DFT results

ordered Hf0.5Ti0.5O2 in I-4m2, #119, (001)-plane biaxial strain: -1.6% by MACE-MPA-0 (machine-learned potential) → E_strained − E_unstrained 5.679 meV per atom, mean biaxial stress (tension positive) -4.379 GPa
hexagonal Mg2Ni in P6_222, #180, (10-10)-plane biaxial strain: +1.5% by MACE-MPA-0 (machine-learned potential) → E_strained − E_unstrained 2.822 meV per atom, mean biaxial stress (tension positive) 1.708 GPa
Cu2InGaO4 in P-3m1, #164, [1-100], [0001] shear strain component = +3.38% by PBEsol → E_strained − E_unstrained 0.986 meV per atom, shearing stress 0.760 GPa
Li2RhAl in F-43m, #216, +2.4% axial strain in the [110] direction by MACE-MPA-0 (machine-learned potential) → E_strained − E_unstrained 2.766 meV per atom, tension-positive uniaxial stress 2.754 GPa
Ge5Si3 in P3m1, +1% biaxial strain in the (0001) plane by Tersoff (force field) → E_strained − E_unstrained 2.548 meV per atom, mean biaxial stress (tension positive) 1.883 GPa
FeCoB2 in Amm2, -1% uniaxial strain along [100] by SevenNet-0 (machine-learned potential) → E_strained − E_unstrained 0.417 meV per atom, tension-positive uniaxial stress -1.640 GPa
ordered HfSe0.75S1.25, 2D sheet, +1.2% in-plane biaxial strain by PBEsol → E_strained − E_unstrained 2.521 meV per atom, avg. in-plane σ_2D (tension > 0) 1.082 N/m
ordered Ge1.5Si1.5N4 in P-6, #174, (0001)-plane biaxial strain: -2% by PBEsol → E_strained − E_unstrained 13.49 meV per atom, mean biaxial stress (tension positive) -9.492 GPa
cubic disodium sulfide, (001)-plane biaxial strain: -0.8% by r2SCAN → E_strained − E_unstrained 0.854 meV per atom, mean biaxial stress (tension positive) -0.605 GPa
Zn5S2Se2Te in R3m, +2.4% biaxial strain in the (10-10) plane, other dimensions held by PET-MAD-S 1.6 (machine-learned potential) → E_strained − E_unstrained 11.35 meV per atom, mean biaxial stress (tension positive) 3.196 GPa
SnMoS4 in P-6m2, #187, (0001)-plane biaxial strain: +1.5% by r2SCAN+rVV10 → E_strained − E_unstrained 6.616 meV per atom, mean biaxial stress (tension positive) 3.483 GPa
Ta2Nb2AsP3 in C2, +1% uniaxial strain along [100] by r2SCAN → E_strained − E_unstrained 1.840 meV per atom, tension-positive uniaxial stress 3.702 GPa
silicon dioxide in Cmcm, #63, (100)-plane biaxial strain: -0.5% by Tersoff (force field) → E_strained − E_unstrained 0.327 meV per atom, mean biaxial stress (tension positive) -0.538 GPa
ZrTiCu2 in P4mm, -0.5% biaxial strain in the (001) plane by EAM (force field) → E_strained − E_unstrained 0.203 meV per atom, mean biaxial stress (tension positive) -0.420 GPa
Ni4ZnO5 in Immm, #71, (001)-plane biaxial strain: +2% by SevenNet-0 (machine-learned potential) → E_strained − E_unstrained 6.509 meV per atom, mean biaxial stress (tension positive) 5.486 GPa
Cd3HgSTe3 in Pm, -0.5% biaxial strain in the (100) plane by RPBE → E_strained − E_unstrained 0.385 meV per atom, mean biaxial stress (tension positive) -0.349 GPa
ZrS2, sheet, +1.5% uniaxial strain along a shortest lattice vector by PBE → E_strained − E_unstrained 1.852 meV per atom, uniaxial stress as force per unit width (positive for tension) 1.041 N/m
copper(II) oxide in P4_2/mmc, #131, (001)-plane biaxial strain: -1.2% by SevenNet-l3i5 (machine-learned potential) → E_strained − E_unstrained 1.785 meV per atom, mean biaxial stress (tension positive) -2.154 GPa
La2Lu2N3F3 in Pm, #6, (001)-plane biaxial strain: +2% by MACE-MPA-0 (machine-learned potential) → E_strained − E_unstrained 5.367 meV per atom, mean biaxial stress (tension positive) 2.605 GPa
TiPtSi in Pnma, #62, (100)-plane biaxial strain: +1.2% by r2SCAN → E_strained − E_unstrained 4.488 meV per atom, mean biaxial stress (tension positive) 4.191 GPa
Ag3Cd in P6_3/mmc, #194, +0.75% axial strain in the [0001] direction by MACE-MPA-0 (machine-learned potential) → E_strained − E_unstrained 0.302 meV per atom, tension-positive uniaxial stress 0.688 GPa
In2PAs in Pm, +1% biaxial strain in the (001) plane, other dimensions held by GFN1-xTB (tight binding) → E_strained − E_unstrained 2.279 meV per atom, mean biaxial stress (tension positive) 1.304 GPa
Mg3Zn5O8 in Pm, +1% uniaxial strain along [001] by MACE-MPA-0 (machine-learned potential) → E_strained − E_unstrained 0.414 meV per atom, tension-positive uniaxial stress 1.085 GPa
Ta3NbAs3P in C2, +2.4% biaxial strain in the (001) plane, other dimensions held by PBE → E_strained − E_unstrained 25.10 meV per atom, mean biaxial stress (tension positive) 9.289 GPa
Zn8S2Se3Te3 in Pm, -1.5% biaxial strain in the (001) plane by CHGNet 0.3.0+D3(BJ) (machine-learned potential) → E_strained − E_unstrained 2.299 meV per atom, mean biaxial stress (tension positive) -1.084 GPa
VCrSe2 in C2/m, #12, (001)-plane biaxial strain: +1% by SevenNet-l3i5 (machine-learned potential) (remark: doubtful) → E_strained − E_unstrained 1.688 meV per atom, mean biaxial stress (tension positive) 1.503 GPa
Cu2InAlO4 in C2/m, +1% biaxial strain in the (001) plane by r2SCAN → E_strained − E_unstrained 2.262 meV per atom, mean biaxial stress (tension positive) 3.062 GPa
CrTe2, sheet, +4% uniaxial strain in its plane, at right angles to a shortest lattice vector, other dimensions held by PBEsol (remark: doubtful) → E_strained − E_unstrained 7.896 meV per atom
RuCo2NiSi8 in R3m, +2.25% biaxial strain in the (0001) plane by PET-OMat-S (machine-learned potential) → E_strained − E_unstrained 7.567 meV per atom, mean biaxial stress (tension positive) 4.285 GPa
MoSnO4 in Cmmm, +3.6% shear strain between [010] and [100] by SevenNet-l3i5 (machine-learned potential) → E_strained − E_unstrained 1.593 meV per atom, shearing stress 1.147 GPa
HgZnSTe in R3m, #160, +0.5% axial strain in the [11-20] direction by PBE → E_strained − E_unstrained 0.029 meV per atom, tension-positive uniaxial stress 0.128 GPa
ordered Sn0.2Si0.3Ge0.5 in R3m, #160, [010], [001] shear strain component = +4.5% by SevenNet-l3i5 (machine-learned potential) → E_strained − E_unstrained 4.064 meV per atom, shearing stress 1.171 GPa